Computed values

When HfSTe (space group P3m1, No. 156) is calculated with PBE+D3(BJ), the lattice constant a is 3.739 Å and the lattice constant c is 6.237 Å. We ran PET-OMAD-S+D3(BJ) (machine-learned potential) on a sheet of InGaS2 (space group R3m) (2 layers) and found that its cleavage energy is 0.5 J/m2. When Sc$_{6}$Ga$_{2}$CN$_{7}$ (space group Cm, No. 8) (near configuration) is calculated with DFT (PBE) (remark: doubtful: the cells may differ in a second way, such as a distortion that only some of them made, so their differences needn't come from the stated change), the interaction energy of the pair (negative for attraction) is -0.872 eV. Measurements on SiO2 (amorphous) find an ionisation energy of 9.4 eV. When the (0001) surface of alpha-quartz SiO2 (space group P3121) (9.2 Å film) is calculated with HSE03, the ionization potential is 9.4 eV.